Simulation summary

MS-B86bl run on Ca6As3O2 (I4/mmm), neutral As vacancy (8-fold site), 33-atom cell, from the pure elements (remark: doubtful: it includes the strain energy of another functional's geometry) finished: formation energy = 1.0 eV
DFT (PBEsol) run on InAl5P3Sb3 (P3m1), V_Sb^0 center (site 1 of 3), 48-atom cell, from the pure elements (remark: doubtful) finished: formation energy = 1.0 eV
r2SCAN meta-GGA run on Y2ScZn (P4mm), V_Sc^0 center, 32-atom cell, from the pure elements finished: formation energy = 2.0 eV
r2SCAN+SOC run on Ni8CuSn2Sb (Cm), Sb_Cu^0 center, 48-atom cell, from the pure elements (remark: doubtful: it includes the strain energy of another functional's geometry) finished: formation energy = 1.5 eV
optPBE-vdW run on MnRhCoZn (F-43m), neutral Co-on-Zn antisite, 32-atom cell, from the pure elements (remark: doubtful: it includes the strain energy of another functional's geometry) finished: formation energy = 0.7 eV
r2SCAN+SOC run on MgLaAgSi2 (I-4m2), Ag_La^0 center, 25-atom cell, from the pure elements (remark: doubtful: it includes the strain energy of another functional's geometry) finished: formation energy = 3.6 eV
DFT (PBEsol) run on CuGa2Te4 (P-42m), neutral Te vacancy, 28-atom cell, from the pure elements finished: formation energy = 1.5 eV
r2SCAN meta-GGA run on KTlS (P21/m), K_Tl^0 center, 36-atom cell, from the pure elements finished: formation energy = -0.9 eV
r2SCAN+rVV10 run on TeAsI (P21/m), As_I^0 center, 24-atom cell, from the pure elements (remark: doubtful: it includes the strain energy of another functional's geometry) finished: formation energy = 2.2 eV
r2SCAN meta-GGA run on In7P3As4 (Imm2), H_i^0 center, 28-atom cell, from the pure elements (remark: doubtful) finished: formation energy = 1.7 eV
DFT (PBEsol) run on LiAgCl2 (I-42d), V_Li^0 center, 32-atom cell, from the pure elements finished: formation energy = 3.9 eV
optB86b-vdW run on Pd3AgCu2 (P4/mmm), V_Ag^0 center, 24-atom cell, from the pure elements (remark: doubtful: it includes the strain energy of another functional's geometry) finished: formation energy = 1.8 eV